Simulation summary

Task: estimate the HSE06 result for an In atom (bonded to 5 O at 2.05 to 2.16 Å; 3.0 Å from the defect's centre; 1.3 Å into the amorphous InGaZnO4 from the interface) at an O vacancy with added H (charge +1; 0.1 Å into the amorphous SiO2 from the interface) in a stack of amorphous SiO2 on amorphous InGaZnO4 (model 2) (remark: one small model of the interface; includes a wider rearrangement of the stack).
Answer: ground-state intrinsic atomic orbital charge q_IAO of In 1.29 e